DFT results

Q: What does Boltzmann equation in PET-MAD, on a structure that the potential relaxed and DFT didn't give for RbKPtBi2 [Cmcm] (temperature: 300)?
A: The mean lattice thermal conductivity κL at 300 K (BTE, machine learning potential) is 0.31 W/(m·K), the highest principal lattice thermal conductivity at 300 K from the Peierls–Boltzmann equation with a machine-learned force field is 0.37 W/(m·K), the min. principal κL (300 K, BTE, MLIP) is 0.26 W/(m·K), the κL anisotropy (max/min) at 300 K from the phonon BTE with an ML potential is 1.42, the isotopically pure mean κL at 300 K (MLIP, BTE) is 0.31 W/(m·K) and the average phonon linewidth-to-frequency ratio at 300 K from the Boltzmann transport equation with a machine-learned interatomic potential is 6.8 %.

Q: What does Boltzmann equation in PET-MAD, on a structure that the potential relaxed and DFT didn't give for calcium bromide iodide [No. 14] (temperature: 300)?
A: The mean lattice thermal conductivity κL at 300 K (BTE, machine learning potential) is 0.91 W/(m·K), the highest principal lattice thermal conductivity at 300 K from the Peierls–Boltzmann equation with a machine-learned force field is 1.00 W/(m·K), the min. principal κL (300 K, BTE, MLIP) is 0.78 W/(m·K), the κL anisotropy (max/min) at 300 K from the phonon BTE with an ML potential is 1.28, the isotopically pure mean κL at 300 K (MLIP, BTE) is 0.91 W/(m·K) and the average phonon linewidth-to-frequency ratio at 300 K from the Boltzmann transport equation with a machine-learned interatomic potential is 5.2 %.

Q: What does Boltzmann equation in PET-MAD, on a structure that the potential relaxed and DFT didn't give for CrO5Ti [No. 85] (temperature: 300)?
A: The mean lattice thermal conductivity κL at 300 K (BTE, machine learning potential) is 4.74 W/(m·K), the highest principal lattice thermal conductivity at 300 K from the Peierls–Boltzmann equation with a machine-learned force field is 5.27 W/(m·K), the min. principal κL (300 K, BTE, MLIP) is 3.70 W/(m·K), the κL anisotropy (max/min) at 300 K from the phonon BTE with an ML potential is 1.43, the isotopically pure mean κL at 300 K (MLIP, BTE) is 4.77 W/(m·K) and the average phonon linewidth-to-frequency ratio at 300 K from the Boltzmann transport equation with a machine-learned interatomic potential is 2.6 %.

Q: What does Boltzmann equation in PET-MAD, on a structure that the potential relaxed and DFT didn't give for Cs3Cu2LaTe4 [No. 12] (temperature: 300)?
A: The mean lattice thermal conductivity κL at 300 K (BTE, machine learning potential) is 0.70 W/(m·K), the highest principal lattice thermal conductivity at 300 K from the Peierls–Boltzmann equation with a machine-learned force field is 1.16 W/(m·K), the min. principal κL (300 K, BTE, MLIP) is 0.38 W/(m·K), the κL anisotropy (max/min) at 300 K from the phonon BTE with an ML potential is 3.03, the isotopically pure mean κL at 300 K (MLIP, BTE) is 0.70 W/(m·K) and the average phonon linewidth-to-frequency ratio at 300 K from the Boltzmann transport equation with a machine-learned interatomic potential is 2.8 %.

Task: estimate the Boltzmann equation in PET-MAD, on a structure that the potential relaxed and DFT didn't result for TiPN3 [Amm2] (temperature: 300).
Answer: mean lattice thermal conductivity κL at 300 K (BTE, machine learning potential) 23.53 W/(m·K), highest principal lattice thermal conductivity at 300 K from the Peierls–Boltzmann equation with a machine-learned force field 33.52 W/(m·K), min. principal κL (300 K, BTE, MLIP) 13.45 W/(m·K), κL anisotropy (max/min) at 300 K from the phonon BTE with an ML potential 2.49, isotopically pure mean κL at 300 K (MLIP, BTE) 23.72 W/(m·K) and average phonon linewidth-to-frequency ratio at 300 K from the Boltzmann transport equation with a machine-learned interatomic potential 1.3 %

Q: What does Boltzmann equation in PET-MAD, on a structure that the potential relaxed and DFT didn't give for BeGeMgO4 [No. 62] (temperature: 300)?
A: The mean lattice thermal conductivity κL at 300 K (BTE, machine learning potential) is 16.82 W/(m·K), the highest principal lattice thermal conductivity at 300 K from the Peierls–Boltzmann equation with a machine-learned force field is 20.07 W/(m·K), the min. principal κL (300 K, BTE, MLIP) is 10.92 W/(m·K), the κL anisotropy (max/min) at 300 K from the phonon BTE with an ML potential is 1.84, the isotopically pure mean κL at 300 K (MLIP, BTE) is 17.42 W/(m·K) and the average phonon linewidth-to-frequency ratio at 300 K from the Boltzmann transport equation with a machine-learned interatomic potential is 1.1 %.

Q: What does Boltzmann equation in PET-MAD (on a structure that the potential relaxed and DFT didn't) give for HfNiS2 [No. 186] (temperature: 300)?
A: The mean lattice thermal conductivity κL at 300 K (BTE, machine learning potential) is 7.50 W/(m·K), the highest principal lattice thermal conductivity at 300 K from the Peierls–Boltzmann equation with a machine-learned force field is 8.30 W/(m·K), the min. principal κL (300 K, BTE, MLIP) is 7.10 W/(m·K), the κL anisotropy (max/min) at 300 K from the phonon BTE with an ML potential is 1.17, the isotopically pure mean κL at 300 K (MLIP, BTE) is 7.60 W/(m·K) and the average phonon linewidth-to-frequency ratio at 300 K from the Boltzmann transport equation with a machine-learned interatomic potential is 3.2 %.

Q: What does Boltzmann equation in PET-MAD, on a structure that the potential relaxed and DFT didn't give for YAsO4 [I41/amd] (temperature: 300, grain: 20)?
A: The mean lattice thermal conductivity κL at 300 K (BTE, machine learning potential) is 13.97 W/(m·K), the highest principal lattice thermal conductivity at 300 K from the Peierls–Boltzmann equation with a machine-learned force field is 20.10 W/(m·K), the min. principal κL (300 K, BTE, MLIP) is 10.91 W/(m·K), the κL anisotropy (max/min) at 300 K from the phonon BTE with an ML potential is 1.84, the isotopically pure mean κL at 300 K (MLIP, BTE) is 14.00 W/(m·K) and the average phonon linewidth-to-frequency ratio at 300 K from the Boltzmann transport equation with a machine-learned interatomic potential is 1.1 %.